Calculated properties

RPBE-D3//r2SCAN+rVV10 predicts that BuSH adsorbed on α-quartz SiO2(0001) with 9.7 geminal silanols per nm² (coverage 0.70 per nm², intact) (remark: the same calculation in r2SCAN+rVV10 missed its lab check) has an E_ads (negative for stable adsorption) of -0.44 eV.